First-principles data

Compound & Space group & Case & Method & Remark & Result \\
\hline
HfRuI6 & P-31m & +0.75% biaxial strain in the (0001) plane & HSE06+D3 & - & calculated band gap 2.39 eV \\
GeBi2Se4 & R3m & - & vdW-DF3-opt2 & doubtful: the gap is so narrow that the bands may be inverted & hole mass (harmonic mean over directions) 0.310 m_e \\
tetragonal Ti3CuAl2 & P4/mmm & - & HSE12 & - & volume 15.4 Å³ per atom \\
In5Al2P7 & R3m & - & PET-OMat-S (machine-learned potential) & without LO-TO splitting & top optical phonon 432 cm⁻¹ \\